Lu3NiGa5 (P-62m, #189), r2SCAN structure
functional: LAK + Boltzmann transport with a constant relaxation time
remark: the same calculation in r2SCAN missed its lab check on Hall coefficients for a constant mean free path; the mean Hall coefficient's sign depends on the scattering that is assumed
normal Hall coefficient at 295 K (low field along a, negative for n-type conduction): 6.37 ×10⁻¹⁰ m³/C
low-field ordinary RH (295 K, H ∥ c): -1.66 ×10⁻¹⁰ m³/C
295 K ordinary Hall coeff. (low field, avg. over directions, − for electrons, + for holes): 3.70 ×10⁻¹⁰ m³/C

the reaction Ti(CH3)Cl3* → Ti(CH2)Cl3* + H* on Al-terminated γ-TiAl(110)
functional: r2SCAN+rVV10//rev-vdW-DF2
remark: the same calculation in rev-vdW-DF2 missed its lab check; the slab's lower magnetic state isn't used
Ea from the adsorbed reactant: 1.47 eV
TS energy vs. gas-phase reactant: -1.04 eV

gaseous SbCl2(SH)⁻, doublet, anion of: dichloro(sulfanyl)antimony
functional: ωB97X-D3(BJ)
highest chlorine atomic spin population (Hirshfeld): 0.05
Hirshfeld spin population on the sulfanyl ligand: 0.10

LaMg2Cu9 (P63/mmc, #194), r2SCAN structure
functional: LAK + Boltzmann transport with a constant mean free path
remark: not checked against measurements
Δρ⊥/ρ0 (orbital, averaged over three axes, Bλ = 100 T·nm): 8.4 %
Δρ⊥/ρ0 (orbital, averaged over three axes, Bλ = 1000 T·nm): 150 %
orbital contribution to the longitudinal magnetoresistance at Bλ = 100 T nm, averaged over x, y and z: 2.9 %
orbital contribution to the longitudinal magnetoresistance at Bλ = 1000 T nm, averaged over x, y and z: 35 %

substitutional nitrogen impurity (N_O) in an amorphous oxide of In and Ga in the atomic ratio 2:1, at an O site originally bonded to Ga at 1.83 Å, In at 2.03 Å, In at 2.11 Å
functional: r²SCAN
remark: a learned potential made the glass; not checked against measurements, and a related check on crystals missed; one site in one model
reaction energy for filling the oxygen vacancy with ½N2 (charge state 0 → -1, Fermi level at the CBM, negative if favorable): 0.83 eV
reaction energy for filling the oxygen vacancy with ½N2 (charge state +2 → -1, Fermi level at the CBM, negative if favorable): 1.47 eV

Ni(tmeda)Cl2 adsorbed on Ni/Si-terminated NiSi(111), tmeda: tetramethylethylenediamine
functional: rev-vdW-DF2
remark: this method missed its lab check
binding energy to the surface (negative if bound): -2.21 eV
reaction energy of formation from solid nickel and the gases CH4, NH3, HCl and H2: 2.89 eV

amorphous form of InGaZnO4, O atom (bonded to 3 In and 1 Zn; 3.48 Å from the defect) at an O vacancy holding one H (charge -1; as H on metal; the missing O was bonded to 2 In and 1 Zn; nearest metals In at 1.9 Å, Zn at 2.2 Å, In at 2.2 Å, Ga at 3.3 Å and Ga at 3.6 Å)
functional: r²SCAN
remark: not checked against measurements; a learned potential made the glass; it may ionize in a larger cell; metals trap two of the electrons, and in HSE06 such forms are almost never as stable as charge +1; includes a lasting rearrangement of the glass; without the cell's charged background, about 0.2 eV higher per unit of positive charge; with the core hole its sign may differ
O 1s binding energy shift in the initial-state approximation, relative to the O mean in the pristine film: 0.05 eV
defect-induced initial-state shift in the O 1s binding energy of the same atom: -0.35 eV

rhombohedral aluminum fluoride, Ta incorporated on the Al sublattice (TaAl)
functional: r2SCAN with HSE06 band edges
highest stable charge state: 2 e
lowest thermodynamically stable charge state: -2 e

Si(111) with a single hydrogen atom chemisorbed on each first-layer silicon atom, etch step (*Si)SiHCl2 → *SiH + SiCl2(g) (SiCl2 leaving), 1.15 nm² cell
functional: RPBE//r2SCAN+rVV10
remark: not checked against measurements
reaction energy (to the adsorbed products, before desorption): 1.35 eV

gaseous Se(CF3)2, name: bis(trifluoromethyl)selenium
functional: ωB97X-D3(BJ)
charge on the Se atom from Hirshfeld population analysis (HPA): 0.07 e
Hirshfeld charge on each trifluoromethyl ligand: -0.03 e

hydroxylated α-cristobalite SiO2(101) with 4.9 single silanols per nm², reaction O-SiH3* + H2O + H2O → O-SiH2(OH)* + H2 + H2O (co-reactant's ligand exchange; following O-H* + SiH3(NiPr2) → O-SiH3* + HNiPr2; the grafted Si is bonded to one O of the surface), 1.63 nm² cell
functional: rev-vdW-DF2//r2SCAN+rVV10
remark: not checked against measurements
E_coads of both molecules before reaction, negative = bound: -1.31 eV
E_rxn (separated products vs. separated reactants): -0.97 eV
reaction energy at the most stable site found, from separated reactants to separated products: -1.34 eV
reaction energy from separated reactants to adsorbed products, before desorption: -1.68 eV
E(both gaseous products desorbed) − E(both adsorbed): 0.70 eV

polar Pca2₁ phase of Hf0.5Zr0.5O2 with 6.25 cat.% Mg and compensating vacancies on 3.12% of O sites, (111) film at 0% biaxial strain, one quasi-random Hf15Zr15Mg2O62 cell, single domain, axis 1 the long one and 3 along the polarization as counted from fluorite
functional: r2SCAN+rVV10
remark: not checked against measurements
elastic stiffness C44: 76 GPa
elastic stiffness C55: 78 GPa
elastic stiffness C66: 103 GPa

amorphous HfO2 surface with an OH density of 6.7 nm⁻², reaction O-H* + AlMe2(OiPr) → O-AlMe2* + iPrOH (AlMe2(OiPr) = isopropoxodimethylaluminium), 1.19 nm² cell
functional: r2SCAN+rVV10
remark: this method missed its lab check on barriers; includes a rearrangement of the surface; one patch of a glass that a learned potential made
reaction barrier from the adsorbed state: 0.47 eV

gas-phase reaction Ta(NEtMe)5 → TaH(NEtMe)4 + MeN=CHMe
functional: transition-state theory on ωB97M(2)//PBE0-D3(BJ)
remark: not checked against measurements
log10 of the first-order rate coefficient at the high-pressure limit, in s⁻¹, at 200 °C: -4.6
log10 of the first-order rate coefficient at the high-pressure limit, in s⁻¹, at 300 °C: -1.5
log10 of the first-order rate coefficient at the high-pressure limit, in s⁻¹, at 400 °C: 0.7

CCHCH2CCCH2CHC + O → CCHCH2CCCHCHC + OH reaction with all species adsorbed on Ir(211)
functional: rev-vdW-DF2
remark: this method missed its lab check
activation energy relative to the separately adsorbed reactants: 1.11 eV

amorphous indium zinc oxide with an atomic In:Zn ratio of 1:3, metal with the most spin at an O vacancy (charge +1)
functional: LAK on r2SCAN geometries
remark: not checked against measurements; a learned potential made the glass; the isotropic part lacks core polarization; such forms are almost never the stable ones; most sites may ionize in a larger cell
isotropic ¹¹⁵In hyperfine coupling (mean over 6 sites where that is In): 3204 MHz
Fermi-contact term of the ¹¹⁵In hyperfine interaction (lowest value among 6 sites where that atom is In): 1987 MHz
maximum isotropic ¹¹⁵In hyperfine coupling constant among 6 sites where that atom is In: 4260 MHz
scatter (1σ) of the isotropic ¹¹⁵In hyperfine coupling (over 6 sites where that is In): 776 MHz